r2SCAN run on ScMg2Zn6 [P6/mmm] finished: shear modulus = 37.0 GPa, Young's modulus = 94.6 GPa, Poisson ratio = 0.28, density = 5.37 g/cm³, hydrostatic bulk modulus = 69.2 GPa, universal anisotropy index = 0.48
r2SCAN run on trigonal TaV3Ga2C2 [P3m1, No. 156] finished: shear modulus = 126 GPa, Young's modulus = 309 GPa, Poisson ratio = 0.23, density = 8.29 g/cm³, hydrostatic bulk modulus = 191 GPa, universal anisotropy index = 0.17